Computed values

orthorhombic Zr₃GeN (Cmcm), Hf_{Zr} defect (14-fold site), on 1 of 18 sublattice sites by r²SCAN → DOS within ~0.4 eV of EF 0.427 states/eV per atom
trigonal ordered Hf₀.₆Ti₀.₄Se₂ (P-3m1), Cl_{Se} defect (site 3 of 5), on 1 of 30 sublattice sites by rVV10 → substitutional energy -0.75 eV
rhombohedral Sr₃BaLiB₃N₆ (R-3m) by LDA (remark: doubtful: it includes the strain energy of another functional's geometry) → formation energy referenced to the Im-3m phases of LiSr₄B₃N₆ and LiBa₄B₃N₆ -4.065 meV atom⁻¹
VPt3Zn2 (P4/mmm) by PBEsol (remark: without LO-TO splitting) → ω_max(Γ) 283 1/cm
rhombohedral NiAgTe₂ (R-3m), Oᵢ× defect, supercell size: 28 atoms by LDA → DOS within ~0.4 eV of EF 0.542 states/eV per atom
PdTe4 (Pmna) by r2SCAN+D3(BJ) → lattice constant a 7.352 Å, lattice constant b 7.000 Å, lattice constant c 5.436 Å
(11-20) hexagonal GaNiV surface (P6₃/mmc), 8.2 Å thin film by LDA → DOS within ~0.2 eV of EF 0.835 states/eV per atom
tetragonal Zn₃Cu₂Ta (P4/mmm), Cu_{Ta}× defect, supercell size: 24 atoms by GAM → DOS within ~0.4 eV of EF 0.397 states/eV per atom
rhombohedral SnPbRb₂F₆ (R3), S_{F} defect (next to 1 Sn), on 1 of 24 sublattice sites by LDA (remark: doubtful: it includes the strain energy of another functional's geometry) → substitutional energy 3.75 eV
(100) tetragonal CuPtSrAs₂ surface (P4/nmm), 8.7 Å thin film by PBEsol → DOS within ~0.2 eV of EF 0.379 states/eV per atom
triclinic GaSnCsF₆ (P1), Va_{F}× defect (site 6 of 6), supercell size: 27 atoms by PBEsol → total magnetization of the cell 1 Bohr magnetons, largest atomic spin magnetic moment 0.124 Bohr magnetons
Ti3Nb2Ru5 (P2/m), (110) surface, 5.6 Å film by HSE06 → DOS within ~0.2 eV of EF 0.541 states/eV per atom
(100) orthorhombic GaNi₂Ca₂C surface (Immm), 6.0 Å thin film by r²SCAN → average distance from each atom to its closest neighbor 2.142 Å, separation of the film's two opposite outermost atomic planes 4.092 Å, closest atom–atom distance 1.747 Å
NbPt2 (Immm), (110) surface, 9.1 Å film by PBEsol → surface energy γ 2.21 J m-2
(111) cubic In₂Ni₆C surface (Fm-3m), 13.0 Å thin film by HISS (remark: doubtful: it includes the strain energy of another functional's geometry) → surface energy γ 1.62 J m-2
low-pressure magnesium boronitride, Ge_{B} defect, on 1 of 8 sublattice sites by DD-RSH-CAM (remark: doubtful: the run may have ended in a false, metastable or unconverged electronic or spin state) → calculated width of the largest electronic gap close to EF 0.869 eV, calculated highest occupied to lowest unoccupied eigenvalue gap 0.000 eV, total magnetization of the cell 0.500 Bohr magnetons, largest atomic spin magnetic moment 0.140 Bohr magnetons
monoclinic GdBaCl₅ (C2/c) by r²SCAN → largest atomic spin magnetic moment 6.995 Bohr magnetons
(101) tetragonal Ga₄Mn₅V surface (P4/mmm), 11.1 Å thin film by PBEsol (remark: doubtful) → DOS within ~0.2 eV of EF 0.719 states/eV per atom, spin polarization near the Fermi level -42.51 %, largest atomic spin magnetic moment 3.559 Bohr magnetons
(10-11) hexagonal Ru₂SrO₆ surface (P6₃/mcm), 4.1 Å thin film by PBEsol → surface energy γ 0.81 J m-2
tetragonal In₃Ir (P4₂/mnm), Ag_{In} defect (8-fold site), on 1 of 24 sublattice sites by PBEsol → DOS within ~0.4 eV of EF 0.332 states/eV per atom
GaInTe, film, in (11-20) orientation,, approximately 8 Å thick by HSE12 (remark: doubtful: this k-mesh is coarse for a metal) → work function Φ 3.89 eV
tetragonal Ca₈Sb₅Te (I-4) by WC → DOS within ~0.4 eV of EF 0.471 states/eV per atom
VMo4Ge3 (I4/mcm) by HSE06 → calculated electronic band gap 0.00 eV
Ti4CSb2 (I4/mmm), (001) surface, 21.0 Å film by PBEsol → surface energy γ 0.80 J m-2
cubic Al₆GaBN₈ (F-43m), Liᵢ× defect, supercell size: 32 atoms by PBEsol (remark: doubtful) → calculated width of the largest electronic gap close to EF 2.193 eV
(11-20) rhombohedral DyNaSe₂ surface (R-3m), 4.1 Å thin film by PBEsol → largest atomic spin magnetic moment 4.813 Bohr magnetons
ZnVO3 (Pnma), (100) surface, 5.1 Å film by HSE06 → calculated electronic band gap 2.67 eV
orthorhombic Al₃Ga₂P₄As (Imm2) by HSE06 → calculated width of the largest electronic gap close to EF 2.195 eV, calculated highest occupied to lowest unoccupied eigenvalue gap 2.195 eV
tetragonal SnZn₄Au₃Ca₂ (P-4m2), Va_{Ca}× defect, supercell size: 30 atoms by r2SCAN+rVV10 → DOS within ~0.4 eV of EF 0.372 states/eV per atom
Zr3PtN (Cmcm), neutral Zr vacancy (15-fold site), 30-atom cell by PBEsol → DOS within ~0.4 eV of EF 0.661 states/eV per atom
orthorhombic Cd₃S₂Te (Fdd2) by LDA → calculated electronic band gap 0.47 eV
tetragonal ZnPt₄Sc₅ (P4/mmm), Co_{Pt} defect (next to 5 Pt, 8 Sc and 1 Zn), on 1 of 16 sublattice sites by PBEsol → DOS within ~0.4 eV of EF 0.639 states/eV per atom, spin polarization near the Fermi level -0.45 %, total magnetization of the cell 0.295 Bohr magnetons, largest atomic spin magnetic moment 0.387 Bohr magnetons